## barium copper tantalum oxide (Ba₂CuTaO₆) [Fm3̄m]
r2SCAN meta-GGA results
crystal density: 7.79 g/cc
atomization energy per atom: 5.90 eV/atom

## titanium manganese antimonide (TiMnSb₂) [P3̄m1]
r2SCAN meta-GGA results
crystal density: 6.59 g/cc
energy above the lowest-energy combination of other phases: -13 meV/atom
atomization energy per atom: 3.66 eV/atom
N(EF): 0.44 per eV per atom

## Ni3Ga [P63/mmc]
r2SCAN+rVV10 results
crystal density: 9.31 g/cc
energy above the lowest-energy combination of other phases: 16 meV/atom
atomization energy per atom: 4.71 eV/atom
N(EF): 0.93 per eV per atom

## ScTi3O6 [R3]
r2SCAN meta-GGA results
crystal density: 4.38 g/cc
energy above the lowest-energy combination of other phases: 47 meV/atom
atomization energy per atom: 6.80 eV/atom
N(EF): 0.23 per eV per atom

## tantalum iron silicide (Ta₄Fe₇Si₆) [Im3̄m]
DFT (PBE) results
crystal density: 9.83 g/cc
energy above the lowest-energy combination of other phases: 58 meV/atom
atomization energy per atom: 6.05 eV/atom
N(EF): 0.54 per eV per atom

## vanadium manganese iron silicide (VMnFeSi) [P4/nmm]
DFT (PBE) results
crystal density: 7.08 g/cc
energy above the lowest-energy combination of other phases: -53 meV/atom
atomization energy per atom: 5.24 eV/atom
N(EF): 0.14 per eV per atom

## NpOF2 [P63/mmc]
r2SCAN+rVV10 results
crystal density: 10.17 g/cc
atomization energy per atom: 6.24 eV/atom

## intermetallic ScHf₂Ni₉ [R3̄m]
r2SCAN meta-GGA results
crystal density: 10.28 g/cc
energy above the lowest-energy combination of other phases: 10 meV/atom
atomization energy per atom: 5.34 eV/atom
N(EF): 0.58 per eV per atom

## cesium zirconium bromide (Cs₄Zr₃Br₁₂) [R3̄m]
r2SCAN+rVV10 results
crystal density: 4.58 g/cc
atomization energy per atom: 3.84 eV/atom

## ordered Na₀.₈Li₀.₂ [R3̄m]
r2SCAN meta-GGA results
crystal density: 0.96 g/cc
atomization energy per atom: 1.15 eV/atom
N(EF): 0.47 per eV per atom

## Cs3Gd2O5 [Pm]
r2SCAN meta-GGA results
crystal density: 6.53 g/cc
energy above the lowest-energy combination of other phases: 37 meV/atom
atomization energy per atom: 4.87 eV/atom

## intermetallic ScNiInAl₄ [P4/mmm]
r2SCAN meta-GGA results
crystal density: 4.55 g/cc
atomization energy per atom: 4.08 eV/atom
N(EF): 0.29 per eV per atom

## strontium manganese copper silicide (Sr₂MnCuSi₂) [P4/nmm]
r2SCAN meta-GGA results
crystal density: 4.29 g/cc
atomization energy per atom: 3.75 eV/atom
N(EF): 0.288 per eV per atom

## GdBrCl [R3m]
r2SCAN+rVV10 results
crystal density: 5.42 g/cc
energy above the lowest-energy combination of other phases: -4 meV/atom
atomization energy per atom: 4.56 eV/atom

## rubidium copper oxide (RbCuO) [I4/mmm]
r2SCAN meta-GGA results
crystal density: 4.19 g/cc
energy above the lowest-energy combination of other phases: -56 meV/atom
atomization energy per atom: 3.55 eV/atom

## intermetallic EuZn [Pm3̄m]
r2SCAN meta-GGA results
crystal density: 7.02 g/cc
energy above the lowest-energy combination of other phases: -35 meV/atom
atomization energy per atom: 2.12 eV/atom
N(EF): 0.72 per eV per atom